Simulation summary

compound	space group	functional	mixing energy relative to Cu₃TaS₄ and Cu₃TaSe₄ in the P4̄3m structure [meV/atom]
Cu₃S₂Se₂Ta	Cmm2, no. 35	DFT (PBEsol)	-3.889